Within r²SCAN+rVV10//rev-vdW-DF2, CH3OH* → CH3O* + H* on EtCp-precovered Ru(10-15) (1.8 EtCp/nm²) (slab area 1.69 × 10⁻¹⁴ cm² per cell) (remark: the same calculation in rev-vdW-DF2 missed its lab check on clean surfaces' barriers; any barrier to entering the layer is left out) is found to have a transition-state energy referenced to the vapour-phase reactant of -0.41 eV.